Calculations on Mn$_{3}$Sn$_{2}$ [Pnma, #62] (+5.4% shear strain between [100] and [010]) with PET-OMat-S (machine-learned potential) yield an E(ε) − E(0) of 9.155 meV atom⁻¹ and a shear stress τ of 3.045 GPa. Calculations on ordered Cd$_{0.5}$Zn$_{0.5}$O [P3m1, #156] (+0.5% uniaxial strain along [1-100]) with MACE-MPA-0 (machine-learned potential) yield an E(ε) − E(0) of 0.094 meV atom⁻¹ and a uniaxial stress (+ tensile, − compressive) of 0.405 GPa. Calculations on GaIn$_{5}$P$_{4}$Sb$_{2}$ [Pmm2, #25] (+1.6% biaxial strain in the (010) plane, other dimensions held) with BEEF-vdW yield an E(ε) − E(0) of 4.925 meV atom⁻¹ and a mean in-plane stress σ$_{∥}$ (positive = tensile) of 1.706 GPa. With HSE06, we obtain for Ag$_{2}$In$_{2}$MgSr [P-3m1, #164] (+1% biaxial strain in the (0001) plane) (remark: doubtful) an E(ε) − E(0) of 1.961 meV atom⁻¹.